Calculated properties

crystal & space group & case & functional & remark & defect formation enthalpy ΔHf [eV] \\
\hline
Ag7Cu & Cmmm, No. 65 & neutral Ag-site vacancy (next to 12 Ag), 32-atom cell, Ag-rich & LDA & doubtful: it includes the strain energy of another functional's geometry & 1.26 \\
InGa3Al4P8 & R3m, No. 160 & neutral P-site vacancy (site 8 of 8), 48-atom cell, from the pure elements & r2SCAN+rVV10 & - & 2.41 \\
Zr3FeAl3Si2 & P31m, No. 157 & neutral antisite Fe on the Si sublattice, 27-atom cell, from the pure elements & HSE06 & doubtful: it includes the strain energy of another functional's geometry & 2.23 \\
Mg3CuAl3Ge2 & P31m, No. 157 & neutral Mg self-interstitial, 27-atom cell, from the pure elements & r2SCAN & doubtful: a label or description may not fit the structure that was computed & 2.81 \\
SrZnB2O5 & C2, No. 5 & neutral O-site vacancy (site 3 of 3), 27-atom cell, from the pure elements & TPSS & doubtful: it includes the strain energy of another functional's geometry & 4.86 \\
Zr6PtIn & Pm-3 & neutral In vacancy, 32-atom cell, from the pure elements & OFR2 & doubtful: it includes the strain energy of another functional's geometry & 3.92 \\
Mg12RhIn3 & P4/mmm, No. 123 & neutral Mg-site vacancy (site 4 of 5), 32-atom cell, from the pure elements & r2SCAN & - & 0.90 \\
TiSiGe & Fdd2, No. 43 & neutral Ti-site vacancy, 36-atom cell, from the pure elements & PET-OMAD-S (machine-learned potential) & - & 3.60 \\
Ti4C2SbP & P-6m2 & neutral P vacancy, 32-atom cell, from the pure elements & HSE06 & doubtful: it includes the strain energy of another functional's geometry & 2.77 \\
Ti3Ta2Nb2N7 & Cm, No. 8 & neutral Ti-site vacancy (site 1 of 3), 42-atom cell, from the pure elements & PET-OMAD-S (machine-learned potential) & - & 4.10 \\
U2AsN2 & P-3m1, No. 164 & neutral U-site vacancy, 30-atom cell, from the pure elements & r2SCAN & - & 6.12 \\
TaTi2SnS8 & C2/m, No. 12 & neutral S-site vacancy (site 3 of 4), 24-atom cell, from the pure elements & rev-vdW-DF2 & doubtful: it includes the strain energy of another functional's geometry & 1.53 \\
CrRh6Ga & P4/mmm, No. 123 & neutral antisite Ga on the Cr sublattice, 32-atom cell, from the pure elements & r2SCAN & - & -0.36 \\
Hg3As2Cl2 & P-1 & neutral As vacancy, 35-atom cell, from the pure elements & OFR2 & doubtful: it includes the strain energy of another functional's geometry & 1.14 \\
Cd2InSbO6 & R3 & neutral O interstitial, 30-atom cell, from the pure elements & PBEsol & - & 1.58 \\
Sc3P & Pnma & neutral P vacancy, 32-atom cell, Sc-rich & PBEsol & - & 0.89 \\